hexagonal ScZrCu<sub>4</sub>Ga<sub>2</sub> [P-6m2]
functional: DFT-r2SCAN
heat of formation: -0.4 eV/atom

hexagonal ordered Ti<sub>0.75</sub>Zr<sub>0.25</sub> [P-6m2]
functional: DFT (LDA)
heat of formation: 0.0 eV/atom

trigonal KPbIrH<sub>6</sub> [P3m1]
functional: RPA@r2SCAN
heat of formation: -0.1 eV/atom

Au2MgSiO4 [C2/m]
functional: PBEsol+D3(BJ)
heat of formation: -1.7 eV/atom

V2GeSi3 [Amm2]
functional: DFT-r2SCAN
heat of formation: -0.3 eV/atom

monoclinic NaAsS<sub>2</sub> [Cc]
functional: r2SCAN+D3(BJ)
remark: doubtful: it includes the strain energy of another functional's geometry
heat of formation: -0.8 eV/atom

monoclinic Mg<sub>2</sub>Cd<sub>3</sub>ZnO<sub>6</sub> [C2]
functional: SevenNet-l3i5 (machine-learned potential)
heat of formation: -1.5 eV/atom

orthorhombic ZnNiO<sub>2</sub> [Pmmm]
functional: optB88-vdW
remark: doubtful: it includes the strain energy of another functional's geometry
heat of formation: -1.2 eV/atom

trigonal In<sub>2</sub>Al<sub>4</sub>N<sub>3</sub>As<sub>3</sub> [P3m1]
functional: N12
heat of formation: -0.2 eV/atom

tetragonal Rh<sub>2</sub>NiZn<sub>4</sub> [I4/mmm]
functional: DFT-HSE06
heat of formation: -0.4 eV/atom

tetragonal FeGa<sub>2</sub>Se<sub>4</sub> [P-42m]
functional: DFT-PBEsol
remark: not the ground state
heat of formation: -0.4 eV/atom

rhombohedral perovskite BiAlO<sub>3</sub>
functional: MACE-MPA-0 (machine-learned potential)
heat of formation: -2.2 eV/atom